Calculations on the (11-20) CuPt-type GaInAs₂ surface (10.6 Å film) with DFT (PBE) yield a surface energy of 0.45 J/m². Calculations on the (110) surface of SiSe2 [I-42d] (10.0 Å film) with AM05 (remark: doubtful: it includes the strain energy of another functional's geometry) yield a surface energy of 0.46 J/m². With DFT (PBEsol), we obtain for the (0001) AgLi₃ surface [P6₃/mmc, hexagonal] (4.6 Å film) a surface energy of 0.71 J/m². With PET-OMat-S (machine-learned potential), we obtain for the (010) surface of Na2CdSnSe4 [C2/m] (9.9 Å film) a surface energy of 0.27 J/m². Calculations on the (010) Ge₂N₂O surface [Cmc2₁, orthorhombic] (5.8 Å film) with SevenNet-0 (machine-learned potential) yield a surface energy of 1.47 J/m². With DFT (r2SCAN), we obtain for the (001) rocksalt TiN surface (6.3 Å film) a surface energy of 1.48 J/m². Calculations on the (010) TiZrSi₄ surface [Amm2, orthorhombic] (9.0 Å film) with DFT (r2SCAN) yield a surface energy of 2.03 J/m². Calculations on the (110) CaF2-type CoSi₂ surface (7.5 Å film) with SevenNet-0 (machine-learned potential) yield a surface energy of 1.01 J/m². With PET-OMAD-S (machine-learned potential), we obtain for the (110) InScYN₃ surface [I4mm, tetragonal] (4.7 Å film) a surface energy of 0.94 J/m². With DFT (PBEsol), we obtain for the (001) MnSe surface [Fm-3m, cubic] (13.1 Å film) (remark: not the ground state) a surface energy of 0.42 J/m². Calculations on the (11-20) surface of wurtzite BP [P63mc] (7.9 Å film) with DFT (r2SCAN) yield a surface energy of 1.75 J/m². With MACE-MPA-0 (machine-learned potential), we obtain for the (100) CuCoCr surface [Imm2, orthorhombic] (5.0 Å film) a surface energy of 2.07 J/m². Calculations on the (11-20) surface of Sr2H3I [P-3m1] (4.2 Å film) with DFT (PBE) yield a surface energy of 0.35 J/m². Calculations on the (11-20) LiNaCl₂ surface [R-3m, rhombohedral] (11.3 Å film) with DFT (PBE) (remark: doubtful: it includes the strain energy of another functional's geometry) yield a surface energy of 0.25 J/m². Calculations on the (010) CuSrBaO₃ surface [Imm2, orthorhombic] (8.1 Å film) with DFT (PBEsol) yield a surface energy of 0.79 J/m². With DFT (PBEsol), we obtain for the (11-20) CSi₃ surface [P3m1, trigonal] (10.1 Å film) a surface energy of 0.63 J/m².